Simulation summary

compound  symmetry  case  theory  remark  result
In3Ga2Al3P7N  Cm  -  GGA-PBEsol  -  volume 21 Å³/atom
(100)-oriented BaAl2Te4 surface  I422  4.2 Å film  rev-vdW-DF2  -  ionization energy 5.3 eV
C  -  N at a substitutional site (N_{C}) in a sheet, 1 in 32  PBE+D3  doubtful  work function 3.4 eV
B2 AuZn  Pm-3m  -  RPBE  -  density of states within about 0.4 eV of the Fermi level 0.245 states/eV per atom
3C-SiC  F-43m  C-site B (B_{C}), 1 in 27  HSE  doubtful  net spin moment of the cell 0.250 μB; largest spin moment on one atom 0.053 μB
Te7Se5  P1  -  PBE+D3(BJ)  doubtful  shear modulus (Hill average) 20.12 GPa; Young's modulus (Hill average) 50.30 GPa; Poisson's ratio (Hill average) 0.250; longitudinal speed of sound in a polycrystal 3.125 km/s; transverse speed of sound in a polycrystal 1.804 km/s; elastic Debye temperature 194.5 K
In2Ga3As5  Cm  neutral As vacancy (site 2 of 5), 40-atom cell, from the pure elements  r²SCAN+D3(BJ)  doubtful: it includes the strain energy of another functional's geometry  formation energy 2.6 eV
Al2Se2ClBr  Pmm2  neutral vacant Al site (Va_{Al}) (next to 2 Cl and 4 Se), under -1.2% of biaxial strain in the (001) plane (on the ordered crystal's own axes), 24-atom cell  HSEsol  -  computed widest gap near the Fermi level 1.732 eV; computed gap between filled and empty levels 0.666 eV; net spin moment of the cell 1 μB; largest spin moment on one atom 0.282 μB